r2SCAN+rVV10 gives a regular Sn-Al bond with added H near the interface of amorphous Al2O3 on SnO(001) (0.7 angstroms inside the SnO from interface 1) (remark: one site in one model; one charge is only metastable; the passivant doesn't stay bonded at the defect; the defect moves or rebonds away from this site; the same calculation in HSE06 missed its lab check) a thermodynamic charge transition level ε(+1/-1) referenced to the SnO valence band maximum of 0.34 eV.